First-principles data

| formula | space group | case | method | remark | HSE06 hole effective mass along the heaviest direction [m_0] |
|---|---|---|---|---|---|
| CsCaICl2 | Cmcm | carriers: both | a calculation of masses (PBEsol's bands fitted to HSE06's, with spin-orbit coupling only for holes) | or more | 50 |
| BaSrZnN2 | P4/mmm | carriers: both | HSE06 | or more | 50 |